Computed values

According to r²SCAN, Y3Sb5O12 [I-43m] has a constant-volume specific heat capacity at 298 K of 0.376 kJ/(kg K). According to r²SCAN, Y2Cu(SO4)2(TeO3)2 [P-1] (at 600 K) has a lattice component of thermal conductivity (κl) of 1.4 W m⁻¹ K⁻¹, a κL (isotopically pure) of 1.4 W m⁻¹ K⁻¹, a lattice thermal conductivity at a crystallite size of 100 nm of 1.3 W m⁻¹ K⁻¹, a thermal diffusivity due to phonons of 0.49 mm²/s, a CV/V of 2.76 MJ/(m³ K) and an anharmonic phonon line width in % of frequency (heat-capacity-weighted average) of 6.0. At the r²SCAN level, chalcopyrite MgGeP2 shows a hole Fröhlich coupling constant of 0.268, a hole polaron binding energy of 13 meV, an effective mass of the hole polaron of 0.38 m₀ and a mean energy of the longitudinal polar phonons of 49 meV. According to r²SCAN, BaSn4(PO4)6 [R-3] has a ν of the strongest IR band of 1091 1/cm, a highest infrared intensity among the vibrational modes of 7507 km/mol, a ΣI_IR of 28099 km/mol and a highest polar LO phonon frequency of 1264 1/cm. According to r²SCAN, ordered Ga0.875Al0.125As [F-43m] has a pressure coefficient dω/dp of the highest optical phonon of 6.4 cm-1/GPa, a Grüneisen parameter of the highest-frequency mode of 1.30, a lowest mode gamma of vibrations at 50 cm-1 or higher of -1.1 and a bulk modulus of elasticity of 73 GPa. At the r²SCAN+U level, LiCoAsO4 [Pnma] shows an As rms displacement from equilibrium along a, ⟨u_a²⟩^(1/2), at 298 K of 0.070 Å, a root-mean-square displacement of arsenic atoms along b at 298 K of 0.072 Å, an As c-axis RMS displacement at 298 K of 0.064 Å, an O rms displacement from equilibrium along a, ⟨u_a²⟩^(1/2), at 298 K of 0.094 Å, a root-mean-square displacement of oxygen atoms along b at 298 K of 0.094 Å and an O c-axis RMS displacement at 298 K of 0.083 Å. At the r²SCAN level, ordered BaGe0.5Si1.5O5 [P21] (at 300 K) shows a wavenumber below which vibrational modes carry 50% of the heat current of 49 1/cm and a wavenumber below which vibrational modes carry 90% of the heat current of 368 1/cm. At the r²SCAN level, Al4GeO8 [C2/m] shows an O rms displacement from equilibrium along a, ⟨u_a²⟩^(1/2), at 298 K of 0.067 Å, a root-mean-square displacement of oxygen atoms along b at 298 K of 0.060 Å and an O c-axis RMS displacement at 298 K of 0.066 Å.